Computed values

Formula; System; Functional; Remark; EB(Si 2p3/2) (adsorbate-free surface E_vac = 0, calibrated to one experimental line) [eV]; Si 2p3/2 chemical shift referenced to the substrate's own Si 2p3/2 line [eV]
α-quartz SiO2(0001) with 9.7 geminal silanols per nm²; "Si atom (in Cl5Si2; bonded to 3 Cl and Si) of the adsorbed product of the step O-H* + Si2Cl6 → O-Si(SiCl3)Cl2* + HCl (SiCl3 = trichlorosilyl), coverage 0.70 per nm²"; PBEsol ΔSCF on r2SCAN+rVV10 geometries; "its lab check passed, but had no case like this; the product may have lower forms"; 108.46; 0.02